Compound  Space group  Case  Functional  Remark  Result
hexagonal Cu6GeWS8  P6_3mc, no. 186  (11-20) surface plane  HSE06, as a correction to r2SCAN  -  HSE06 electron affinity 3.62 eV; HSE06 ionization potential of the most stable surface 5.70 eV
orthorhombic RbDyZnTe3 (rubidium dysprosium zinc telluride)  Cmcm, no. 63  (0 1 0) surface plane  HSE06, as a correction to r2SCAN  4f levels left out  HSE06 electron affinity 1.24 eV; HSE06 ionization potential of the most stable surface 3.37 eV
gamma-TeO2  P212121  (011) surface  HSE06, as a correction to r2SCAN  about 0.6 eV less on a face of like energy  HSE06 electron affinity 2.63 eV; HSE06 ionization potential 6.88 eV
cubic Ni2GeO4  Fd-3m, no. 227  (1 0 0) surface plane  HSE06, as a correction to r2SCAN+U  about 0.9 eV less on a face of like energy  HSE06 electron affinity 4.34 eV; HSE06 ionization potential 8.25 eV
walstromite (Ca2BaSi3O9)  -  (0 0 1) surface plane  HSE06, as a correction to r2SCAN  -  HSE06 electron affinity 0.14 eV; HSE06 ionization potential of the most stable surface 6.64 eV
monoclinic YMoN3 (yttrium molybdenum nitride)  C2/c, no. 15  (0 1 0) surface plane  HSE06, as a correction to r2SCAN  about 0.4 eV less on a face of like energy  HSE06 electron affinity 3.63 eV; HSE06 ionization potential of the most stable surface 6.64 eV
monoclinic Sc2SnO5 (scandium tin oxide)  C2/c, no. 15  (3 1 0) surface plane  HSE06, as a correction to r2SCAN  about 0.5 eV less on a face of like energy  HSE06 electron affinity 2.37 eV; HSE06 ionization potential 7.49 eV
tetragonal Ca2Ge7O16  P-4b2, no. 117  (2 0 1) surface plane  HSE06, as a correction to r2SCAN  about 1.2 eV more on a face of like energy  HSE06 electron affinity 3.12 eV; HSE06 ionization potential 8.18 eV
tetragonal WSrO4  -  (0 0 1) surface plane  HSE06, as a correction to r2SCAN+U  -  HSE06 electron affinity 2.31 eV; HSE06 ionization potential 8.36 eV
tetragonal Er2Ba3O5Cl2  I4/mmm, no. 139  (0 0 1) surface plane  HSE06, with the vacuum from r2SCAN  4f levels left out  HSE06 electron affinity 1.26 eV; HSE06 ionization potential of the most stable surface 6.47 eV
tetragonal SrNdCoO4 (strontium neodymium cobalt oxide)  I4mm, no. 107  (1 1 0) surface plane  HSE06, as a correction to r2SCAN  about 0.6 eV less on a face of like energy; 4f levels left out  HSE06 electron affinity 3.74 eV; HSE06 ionization potential 6.65 eV
MgAl2GeN4  I-42m  (110) surface  HSE06, as a correction to r2SCAN  from the mean of two faces 0.8 eV apart  HSE06 electron affinity 1.92 eV; HSE06 ionization potential of the most stable surface 6.65 eV
tetragonal ordered Ba0.875Sr0.125TiO3  I4mm, no. 107  (1 0 0) surface plane  HSE06, as a correction to r2SCAN  about 1.0 eV more on a face of like energy  HSE06 electron affinity 2.77 eV; HSE06 ionization potential of the most stable surface 6.14 eV
Ruddlesden–Popper Mn2Ca3O7  Cmc2_1, no. 36  (1 0 0) surface plane  HSE06, as a correction to r2SCAN  -  HSE06 electron affinity 2.36 eV; HSE06 ionization potential 5.05 eV
Cd2SiO4  Fddd  (111) surface  HSE06, as a correction to r2SCAN  -  HSE06 electron affinity 3.06 eV; HSE06 ionization potential 6.27 eV
rhombohedral ScGaB2O6  R-3, no. 148  (10-14) surface plane  HSE06, as a correction to r2SCAN  -  HSE06 electron affinity 2.23 eV; HSE06 ionization potential 8.74 eV
triclinic Hg2OBr2  P-1, no. 2  (0 1 0) surface plane  HSE06, as a correction to r2SCAN  -  HSE06 electron affinity 4.58 eV; HSE06 ionization potential of the most stable surface 7.85 eV